(101)-oriented α-cristobalite SiO₂ with a single-silanol surface concentration of 4.9 × 10¹⁴ cm⁻², O atom (in C6H15O3Si; bonded to C and Si; accepting an H bond from O; one of 3 alike) of the adsorbed product of the step O-H* + Si(OEt)4 → O-Si(OEt)3* + EtOH, at a coverage of 0.61/nm² by r2SCAN on r2SCAN+rVV10 geometries (remark: the product may have lower forms) => Bader charge of O (ground state) -1.39 e, Bader charge of O (with the core hole, counting its charge) -0.79 e, adsorbate's gain of Bader electrons with the core hole (which overstates the charge transfer) 0.11, range of the initial-state O 1s shifts over the like atoms (highest less lowest) 0.39 eV
InP, indium–phosphorus divacancy, charge +1, spin 1/2, about Cs symmetry, nucleus: In with 4 P at 2.53 to 2.58 Å, 2.55 Å from the atom with the most spin, mean of 2 alike by PBEsol on HSE06 geometries (remark: the isotropic part lacks core polarization) => isotropic ¹¹⁵In hyperfine coupling a -73.5 MHz, axial ¹¹⁵In hyperfine coupling b (A∥ = a + 2b) 4.24 MHz